## W2S3Se (P-3m1), selenium-site arsenic, 1 in 6
PBE+D3(BJ) results
ΔE_sub: 1.48 eV

## InGaSeTe (R3m), As substituting for Se, under -2.4% of biaxial strain in the (0001) plane (on the ordered crystal's own axes), 1 in 7
PBE+D3(BJ) results
ΔE_sub: 1.36 eV

## Ti4Mo4C5 (Cm), titanium-site magnesium (site 2 of 3), 1 in 8
r²SCAN results
ΔE_sub: 1.80 eV

## SnSi2CGe2 (P1), tin-site aluminum (next to 2 C and 2 Ge), 1 in 6
DFT-LDA results
remark: doubtful: it includes the strain energy of another functional's geometry
ΔE_sub: -1.17 eV

## CuSi2P3 (P3m1), Se substituting for P (next to 4 Si), 1 in 12
PBE+D3 results
remark: doubtful: it includes the strain energy of another functional's geometry
ΔE_sub: 1.11 eV

## BiSb3Te6 (P1), tellurium-site chlorine (site 3 of 6), 1 in 18
PBE+D3(BJ) results
remark: doubtful
ΔE_sub: -0.57 eV

## LiH (lithium hydride) (Fm-3m), lithium-site manganese, 1 in 27
AM05 results
remark: doubtful: it includes the strain energy of another functional's geometry
ΔE_sub: 1.61 eV

## skutterudite CeOs4P12, phosphorus-site arsenic, 1 in 24
GGA-PBE results
remark: doubtful: it includes the strain energy of another functional's geometry
ΔE_sub: 0.67 eV

## Ga2Al2N2AsP (P2), phosphorus-site carbon, 1 in 4
r²SCAN results
ΔE_sub: 1.54 eV

## TiMoS4 (P-6m2), sulfur-site chlorine (next to 3 Mo), 1 in 16
r²SCAN+D3(BJ) results
ΔE_sub: 0.64 eV

## SrAlSi (P-6m2), In substituting for Al, 1 in 8
r²SCAN results
ΔE_sub: 0.17 eV

## Y2AlSi2 (C2/m), silicon-site gallium, 1 in 14
r²SCAN results
ΔE_sub: 0.36 eV

## Sn4As3 (R-3m), arsenic-site antimony (site 1 of 2), 1 in 12
GGA-PBEsol results
ΔE_sub: 0.24 eV

## Mg2ZnO3 (Immm), oxygen-site chlorine (site 1 of 2), 1 in 15
SevenNet-0+D3(BJ) (machine-learned potential) results
ΔE_sub: 4.44 eV

## Ti2TaNbRu4 (P4/mmm), tantalum-site hafnium, 1 in 4
GGA-PBEsol results
ΔE_sub: -0.84 eV

## BN (boron nitride) (P-6m2), nitrogen-site sulfur (site 2 of 2), 1 in 18
r²SCAN+rVV10 results
ΔE_sub: 5.64 eV

## In4GaAlN6 (P3m1), nitrogen-site oxygen (site 4 of 6), 1 in 18
r²SCAN results
remark: doubtful: it includes the strain energy of another functional's geometry
ΔE_sub: -2.22 eV

## WMoS4 (P-6m2), molybdenum-site iron, under +2% of biaxial strain in the (0001) plane, 1 in 4
PBE+D3(BJ) results
ΔE_sub: 2.84 eV

## B1 zinc(II) oxide, oxygen-site fluorine, 1 in 16
SevenNet-0 (machine-learned potential) results
ΔE_sub: 0.30 eV

## Cd2Zn2S3Se (P3m1), zinc-site mercury (site 1 of 2), 1 in 8
PET-OMAD-S (machine-learned potential) results
ΔE_sub: 1.13 eV

## CsRb3 (Fm-3m), Sr substituting for Cs, 1 in 8
PET-OMAD-S (machine-learned potential) results
ΔE_sub: 0.43 eV

## zinc-blende InAs (F-43m), Zn substituting for In, 1 in 16
GGA-PBEsol results
remark: doubtful
ΔE_sub: 0.46 eV

## WMoSSe3 (P3m1), sulfur-site nitrogen, 1 in 4
PBE+D3(BJ) results
ΔE_sub: 1.90 eV

## SnPtS2Se2 (P3m1), sulfur-site chlorine (site 2 of 2), 1 in 8
PBE+D3(BJ) results
ΔE_sub: -0.23 eV